Crystal	Space group	System	Method	Remark	Result
gaseous Rh(allyl)(CO)2	-	name: (allyl)dicarbonylrhodium	ωB97M-V without VV10//ωB97X-D3(BJ)	-	magnitude of the dipole moment 1.98 D
Cu	Fm-3m	Ti_Cu at the unstable stacking fault along the 1/2[1-10] slip path on (110)	PBEsol on r2SCAN geometries	not checked against measurements; the reference site may not be converged	segregation energy at the site closest to the fault plane (negative = bound) -0.002 eV; E_seg at the most stable site near the fault, negative for binding -0.113 eV
the gas-phase dissociation MnI(CO)⁺ → Mn(CO)⁺ + I	-	-	ωB97M-V//ωB97X-D3(BJ)	not checked against measurements	0 K dissociation energy 2.67 eV
Mo Σ5 (001) twist GB (bcc) with S	-	one impurity atom per 0.99 nm²	PBEsol	the same calculation in r2SCAN missed its lab check	E_seg,min (from a bulk Mo substitutional site, negative if bound) -2.34 eV
gaseous ReMe	-	name: methylrhenium	PBE0-D3(BJ)//ωB97X-D3(BJ)	not checked against measurements	adiabatic ionization energy 6.91 eV; electron affinity at the fixed neutral geometry 0.45 eV; electron affinity (adiabatic) 0.54 eV; anion VDE 0.72 eV
alpha-quartz SiO2	-	carbon-on-oxygen substitution adjacent to a phosphorus-on-silicon substitution, charge 0, spin 1/2, about C1 symmetry, nucleus: C with 1 P at 1.64 Å and 1 Si at 1.77 Å, part of the defect and with the most spin	PBEsol on HSE06 geometries	-	¹³C isotropic hyperfine parameter a_iso 49.3 MHz; dipolar part of the ¹³C hyperfine interaction, (A∥ − A_iso)/2 62.6 MHz; atomic spin population (Voronoi partitioning) 0.752 electrons
gaseous AsEt	-	name: ethylarsenic	r2SCAN-D4//ωB97X-D3(BJ)	not checked against measurements	first vertical ionization energy 8.66 eV; electron affinity at the fixed neutral geometry 0.72 eV; electron affinity (adiabatic) 0.79 eV; anion VDE 0.77 eV
substrate-free Hf0.5Zr0.5O2 film 6 cation layers thick, cut parallel to the (001) plane of the monoclinic P21/c crystal	-	alternating Hf and Zr planes, 2×1 supercell, clean surfaces	r2SCAN+rVV10	not checked against measurements	average cation Bader charge in cation layer 1 (counted from the surface with the higher vacuum level) 2.58 e; average cation Bader charge in cation layer 2 (counted from the surface with the higher vacuum level) 2.66 e; average cation Bader charge in cation layer 3 (counted from the surface with the higher vacuum level) 2.66 e; average cation Bader charge in cation layer 4 (counted from the surface with the higher vacuum level) 2.66 e; average cation Bader charge in cation layer 5 (counted from the surface with the higher vacuum level) 2.66 e; average cation Bader charge in cation layer 6 (counted from the surface with the higher vacuum level) 2.60 e
isolated neutral C–Hg diatomic system	-	lowest state found, referenced to the free atoms	scalar-relativistic CCSD(T)	not checked against measurements	potential energy of interaction with the atoms 1.8 Å apart 0.301 eV; potential energy of interaction with the atoms 2 Å apart -0.406 eV
gas-phase formation of the bare Ti⁺ ion via e⁻ + Ti(NH2) → Ti⁺ + NH2 + 2e⁻	-	-	CCSD(T)//ωB97X-D3(BJ)	not checked against measurements	thermodynamic threshold energy at 0 K 10.34 eV
clean Si(100)-p(2×2) surface with asymmetric dimers	-	Br atom (in Br3Ti; bonded to Ti) of reacted TiBr4 (split into Br3Ti (on Si) and Br (on Si)), θ = 0.85 nm⁻²	HSE06 ΔSCF on r2SCAN+rVV10 geometries	not checked against measurements; other products may be lower; less sure, as electrons probably drifted into a level that the hole pulls down	Br 3d5/2 CLS vs. Ti-bonded Br in gas-phase TiBr4 -2.04 eV
β-Ga2O3:B (C2/m) with [B] = 1.6×10²¹ cm⁻³ (4.17% of the Ga sites)	-	periodic supercell, dopant charge state q = 0, site next to 4 O, undoped r2SCAN cell parameters, site point group m, SOC not included	HSE06 on r2SCAN geometries	not checked against measurements; another form is close in energy, and other methods may prefer it	conduction band velocity normalized to the undoped band's at the level one electron per dopant would reach (corrected for the dopant array's band folding) 0.98; unfolded CB spectral weight at E_F assuming 1 e⁻ per dopant 94 %; proportion of conduction-band wavefunction weight on B sites at E_F assuming one electron per dopant 0.6 %; host CB weight on the substitution site before doping (at E_F for one electron per dopant) 2.0 %